First-principles data

Formula, Space group, Functional, Remark, Alloy formation enthalpy from the Fm-3m parent compounds TaC and TiC [meV/atom]
TaTi3C4, No. 221, SCAN, doubtful: it includes the strain energy of another functional's geometry, -63.35
TaTiC2, P4/mmm, SCAN, doubtful: it includes the strain energy of another functional's geometry, -75.97